intermetallic RhCo6 (#12), (001) biaxial strain, ε = +1% by r2SCAN => a-axis length 11.00 Å, unit-cell parameter b 2.582 Å, cell length c 6.151 Å, D_calc 9.349 g/cm3, average nearest-neighbour interatomic distance 2.472 Å, minimum first-shell coordination distance d_min of Co 2.450 Å
intermetallic Y3ZnGa2 (#139), (001) biaxial strain, ε = +1.5% by r2SCAN => out-of-plane strain ε⊥ for the (001) orientation -1.544 %
Rb2TiBr5 (rubidium titanium bromide) (#123) by SevenNet-l3i5 (machine-learned potential) => formation energy -1.58 eV atom⁻¹
Sr3Hg2P4 (strontium mercury phosphide) (#12), (010) biaxial strain, ε = +3% by r2SCAN => total energy per atom referenced to zero strain 13.25 meV/atom, average in-plane stress (σxx + σyy)/2 (tensile > 0) 2.815 GPa
Al4Ga2P5As (#156) by GFN1-xTB (tight binding) => atomic volume 21.8 Å3/atom
intermetallic Mg2Sc2Pd3Pt9 (#139) by r2SCAN => a-axis length 5.582 Å, cell length c 15.87 Å, D_calc 14.87 g/cm3, average nearest-neighbour interatomic distance 2.784 Å
intermetallic Mn4Pt5 (#139) by PBEsol (remark: not the ground state) => formation energy -0.19 eV atom⁻¹
intermetallic Co3Mo2Al (#123) by r2SCAN => formation energy -0.07 eV atom⁻¹
Hf2RuPdP2 (Ama2) by LAK => CBM effective mass 0.61 mₑ
Mg4Pt3Hg (P4/mmm) by PET-OMat-S (machine-learned potential) => formation energy -0.67 eV atom⁻¹
AuGeSb (#198) by PET-MAD-S 1.6 (machine-learned potential) => vL (polycrystal) 3.769 km s⁻¹, polycrystalline transverse sound velocity 1.954 km s⁻¹, Debye temperature ΘD from the average sound velocity 231.6 K
intermetallic Pt7Ni4 (#2), (010) biaxial strain, ε = -2% by PBEsol+DMFT => maximum long-time d-shell magnetic moment in the paramagnetic phase 0.360 Bohr magnetons, highest instantaneous on-site magnetic moment of the d electrons 1.055 Bohr magnetons, quasiparticle mass renormalisation 1.572